CoSi2(111) (bare, Si-Co-Si termination), surface Si atom (bonded to 3 Co and Si, and to C of the adsorbate; level with the adsorbate-free surface's top heavy atom) beside intact adsorbed MgCp2, surface coverage 0.91 nm⁻² / r²SCAN ΔSCF on r²SCAN+rVV10 geometries (remark: its lab check passed, but had no case like this; partly dissociated, with a bond stretched by over 18%) / core-level Si 2p3/2 binding energy (from the Fermi level, calibrated to one measured line) 99.27 eV / core-level Si 2p3/2 binding-energy shift (relative to the substrate's own line) -0.12 eV / initial-state part of the Si 2p3/2 shift (relative to the substrate's own line) -0.03 eV / final-state (screening) part of the Si 2p3/2 shift (relative to the substrate's own line) -0.09 eV
gaseous tris(dimethylamino)silane (SiH(NMe2)3), Si atom (bonded to H and 3 N), one molecule in free space / r²SCAN ΔSCF on r²SCAN+rVV10 geometries / core-level Si 2p3/2 binding energy (from the vacuum level, calibrated to one measured line) 106.16 eV / core-level Si 2p3/2 binding-energy shift (relative to Si bonded to 4 H in gaseous SiH4) -0.94 eV / initial-state part of the Si 2p3/2 shift (relative to Si bonded to 4 H in gaseous SiH4) -0.31 eV / final-state (screening) part of the Si 2p3/2 shift (relative to Si bonded to 4 H in gaseous SiH4) -0.63 eV
bare Si(100), with buckled dimers (p(2×2)), Si atom (bonded to 2 H, and to 2 Si of the surface) of intact adsorbed SiH2, coverage 0.85 per nm² / HSE06 ΔSCF on r²SCAN+rVV10 geometries (remark: its lab check passed, but had no case like this) / core-level Si 2p3/2 binding energy (from the vacuum level of the adsorbate-free surface, calibrated to one measured line) 104.80 eV / core-level Si 2p3/2 binding-energy shift (relative to the substrate's own line) 0.51 eV
H-terminated Si0.5Ge0.5(100)-(2×1) (one H per dimer atom), surface Si atom (bonded to H, Si and Ge, and to C of the adsorbate; level with the adsorbate-free surface's top heavy atom) beside reacted CF2 (inserted into a surface Ge-Si bond), surface coverage 0.82 nm⁻² / HSE06 ΔSCF on r²SCAN+rVV10 geometries (remark: one random arrangement of the alloy; other products may be lower) / core-level Si 2p3/2 binding energy (from the vacuum level of the adsorbate-free surface, calibrated to one measured line) 104.41 eV / core-level Si 2p3/2 binding-energy shift (relative to the substrate's own line) 0.40 eV
amorphous Si3N4 surface with 4.3 NH2 and 4.3 NH groups per nm², surface Si atom (bonded to 4 N; 3.6 Å below the adsorbate-free surface's top heavy atom) beside intact adsorbed RuO4, surface coverage 0.86 nm⁻² / r²SCAN ΔSCF on r²SCAN+rVV10 geometries (remark: its lab check passed, but had no case like this; one small patch, and a learned potential made the glass; the surface is metastable, as it has a lower form; a bond of the surface opens) / core-level Si 2p3/2 binding energy (from the vacuum level of the adsorbate-free surface, calibrated to one measured line) 105.39 eV / core-level Si 2p3/2 binding-energy shift (relative to the substrate's own line) 0.15 eV / initial-state part of the Si 2p3/2 shift (relative to the substrate's own line) 0.24 eV / final-state (screening) part of the Si 2p3/2 shift (relative to the substrate's own line) -0.09 eV
bare Cu(111), Si atom (in Cl2HSi; bonded to H and 2 Cl, and to 3 Cu of the surface) of reacted SiHCl3 (split into Cl2HSi (on Cu) and Cl (on Cu)), coverage 1.14 per nm² / r²SCAN ΔSCF on r²SCAN+rVV10 geometries (remark: its lab check passed, but had no case like this; other products may be lower) / core-level Si 2p3/2 binding energy (from the Fermi level, calibrated to one measured line) 100.83 eV
amorphous SiO2 surface with Si-CH3 species at an areal density of 4.1 nm⁻², surface Si atom (bonded to 3 O, and to O of the adsorbate; 1.5 Å below the adsorbate-free surface's top heavy atom) beside reacted EtCOOH (turned into C4H9O2 (with CH3 from the slab, on Si)), surface coverage 0.69 nm⁻² / PBEsol ΔSCF on r²SCAN+rVV10 geometries (remark: its lab check passed, but had no case like this; one small patch, and a learned potential made the glass; other products may be lower) / core-level Si 2p3/2 binding energy (from the vacuum level of the adsorbate-free surface, calibrated to one measured line) 107.64 eV / core-level Si 2p3/2 binding-energy shift (relative to the substrate's own line) -0.19 eV
clean Ru(0001) surface, Si atom (in C2H6FSi; bonded to F and 2 C, and to Ru of the surface) of reacted SiMe3F (split into C2H6FSi (on Ru) and CH3 (on Ru)), surface coverage 0.99 nm⁻² / PBEsol ΔSCF on r²SCAN+rVV10 geometries (remark: its lab check passed, but had no case like this; other products may be lower) / core-level Si 2p3/2 binding energy (from the Fermi level, calibrated to one measured line) 100.42 eV